beta-Ga2O3 (space group C2/m), substitutional selenium on the oxygen site, charge +1, spin 1/2, on the O site with 3 Ga at a mean 1.91 Å, about C1 symmetry, nucleus: Se with 3 Ga at 2.32 to 2.51 Å and 1 O at 2.56 Å, part of the defect and with the most spin; PBEsol on HSE06 geometries (remark: this charge is never the stable one); net spin on the atom (in its Voronoi cell): 0.476 electrons
4H-SiC, substitutional ruthenium on the silicon site, 4H polytype, charge +1, spin 1/2, on the hexagonal site of Si, about C1 symmetry, nucleus: Ru with 4 C at 1.95 to 1.97 Å, part of the defect and with the most spin; r2SCAN on HSE06 geometries (remark: sensitive to the k-mesh); net spin on the atom (in its Voronoi cell): 0.657 electrons
HfO2 (space group Pca21), Lu on Hf's site, charge +1, spin 1, about C1 symmetry, nucleus: Lu with 7 O at 2.13 to 2.39 Å, part of the defect, 2.35 Å from the atom with the most spin; DD-PBE0 on HSE06 geometries (remark: a lower, rearranged state exists; the electron may be partly the host's own); net spin on the atom (in its Voronoi cell): 0.006 electrons
ZrSiO4 (space group I41/amd), Y on Zr's site next to interstitial H, charge -1, spin 1/2, about C1 symmetry, nucleus: Zr with 8 O at 2.16 to 2.35 Å and 1 H at 2.55 Å, with the most spin; HSE06 hybrid DFT (remark: this charge is never the stable one); net spin on the atom (in its Voronoi cell): 0.722 electrons; net s spin on the atom (in its PAW sphere): 0.063 electrons; net p spin on the atom (in its PAW sphere): -0.003 electrons; net d spin on the atom (in its PAW sphere): 0.573 electrons; net f spin on the atom (in its PAW sphere): 0.001 electrons
wurtzite AlN, pair made of substitutional yttrium on the aluminum site and an aluminum vacancy defect, charge -1, spin 1, about Cs symmetry, nucleus: Al with 4 N at 1.87 to 1.89 Å, 1.88 Å from the atom with the most spin, mean of 2 alike; HSE06 hybrid DFT; net spin on the atom (in its Voronoi cell): 0.005 electrons; net s spin on the atom (in its PAW sphere): -0.003 electrons; net p spin on the atom (in its PAW sphere): -0.003 electrons; net d spin on the atom (in its PAW sphere): 0.005 electrons
beta-Si3N4 (space group P6_3/m), substitutional technetium on the silicon site, charge 0, spin 1/2, about Cs symmetry, nucleus: Si with 4 N at 1.72 to 1.73 Å, 5.32 Å from the atom with the most spin, mean of 2 alike; DD-PBE0 on HSE06 geometries; net spin on the atom (in its Voronoi cell): 0.001 electrons
rocksalt MgO, substitutional osmium on the magnesium site, charge +3, spin 3/2, about Oh symmetry, nucleus: Os with 6 O at 1.96 to 1.97 Å, part of the defect and with the most spin; PBEsol on HSE06 geometries; net spin on the atom (in its Voronoi cell): 1.858 electrons
wurtzite GaN (space group P6_3mc), pair made of substitutional cadmium on the gallium site and substitutional phosphorus on the nitrogen site, charge 0, spin 1/2, about Cs symmetry, nucleus: P with 3 Ga at 2.22 to 2.23 Å and 1 Cd at 2.42 Å, part of the defect and with the most spin; HSE06 hybrid DFT; net spin on the atom (in its Voronoi cell): 0.496 electrons; net s spin on the atom (in its PAW sphere): 0.011 electrons; net p spin on the atom (in its PAW sphere): 0.300 electrons
HfZrO4 (space group Pc), Y on Zr's site next to interstitial H, polar orthorhombic phase, Hf and Zr in alternate (001) planes, charge -1, spin 1/2, about C1 symmetry, nucleus: Zr with 7 O at 2.11 to 2.28 Å and 1 H at 2.50 Å, with the most spin; HSE06 hybrid DFT (remark: this charge is never the stable one); net spin on the atom (in its Voronoi cell): 0.371 electrons; net s spin on the atom (in its PAW sphere): 0.032 electrons; net p spin on the atom (in its PAW sphere): 0.003 electrons; net d spin on the atom (in its PAW sphere): 0.292 electrons; net f spin on the atom (in its PAW sphere): 0.001 electrons
c-Si, interstitial titanium, charge 0, spin 1, about C3v symmetry, nucleus: Si with 4 Si at 2.33 to 2.36 Å, 4.8 Å from the atom with the most spin, mean of 3 alike; HSE06 hybrid DFT (remark: the ground state is unsure); net spin on the atom (in its Voronoi cell): 0.006 electrons; net s spin on the atom (in its PAW sphere): 0.003 electrons; net d spin on the atom (in its PAW sphere): 0.001 electrons
monoclinic ZrO2, pair made of substitutional chlorine on the oxygen site and substitutional niobium on the zirconium site, charge +1, spin 1/2, on the O site with 3 Zr at a mean 2.09 Å, about C1 symmetry, nucleus: Zr with 7 O at 2.05 to 2.26 Å, 3.48 Å from the atom with the most spin; HSE06 hybrid DFT; net spin on the atom (in its Voronoi cell): 0.005 electrons; net s spin on the atom (in its PAW sphere): 0.002 electrons; net d spin on the atom (in its PAW sphere): 0.003 electrons
alpha-quartz SiO2 (space group P3_221), pair made of substitutional nitrogen on the oxygen site and interstitial sodium, charge +1, spin 1/2, about C1 symmetry, nucleus: Si with 3 O at 1.59 to 1.63 Å and 1 N at 1.72 Å, 1.72 Å from the atom with the most spin; HSE06 hybrid DFT; net spin on the atom (in its Voronoi cell): 0.006 electrons; net s spin on the atom (in its PAW sphere): -0.004 electrons; net p spin on the atom (in its PAW sphere): -0.007 electrons; net d spin on the atom (in its PAW sphere): 0.006 electrons
Si2N2O (space group Cmc21), F on O's site next to P on Si's site, charge +1, spin 1/2, about C1 symmetry, nucleus: F with 1 Si at 1.60 Å, part of the defect, 2.86 Å from the atom with the most spin; HSE06 hybrid DFT; net spin on the atom (in its Voronoi cell): 0.001 electrons
rutile SnO2 (space group P4_2/mnm), substitutional copper on the tin site, charge 0, spin 3/2, about C2v symmetry, nucleus: Sn with 6 O at 2.02 to 2.22 Å, 3.92 Å from the atom with the most spin, mean of 2 alike; PBEsol on HSE06 geometries (remark: the ground state is unsure); net spin on the atom (in its Voronoi cell): -0.003 electrons
zincblende GaP, substitutional lithium on the gallium site, charge -1, spin 1/2, about C3v symmetry, nucleus: P with 3 Ga at 2.31 to 2.33 Å and 1 Li at 2.33 Å, 3.94 Å from the atom with the most spin, mean of 3 alike; DD-PBE0 on HSE06 geometries; net spin on the atom (in its Voronoi cell): 0.035 electrons
B4 ZnO, substitutional platinum on the zinc site, charge -1, spin 1/2, about Cs symmetry, nucleus: Pt with 3 O at 2.04 to 2.29 Å and 2 Zn at 2.67 to 2.68 Å, part of the defect and with the most spin; DD-PBE0 on HSE06 geometries; net spin on the atom (in its Voronoi cell): 0.605 electrons